Calculated properties

KLiF₂ [#33] by DD-r2SCANH -> calculated band-gap energy 12.70 eV
FeIr₄Al₃ [#141] by DFT-r2SCAN -> calculated band-gap energy 0.00 eV
PZT 50/50 [#99] by DFT-HSE06 -> calculated band-gap energy 3.46 eV
EuGdCuTe₃ [#63] by DFT-PBE -> calculated band-gap energy 0.14 eV